Simulation summary

| Compound | Space group | Method | Mean density of states in a window of roughly ±0.4 eV centred on EF [states/eV per atom] |
|---|---|---|---|
| V3Sb7 | Im-3m | DFT (PBEsol) | 0.910 |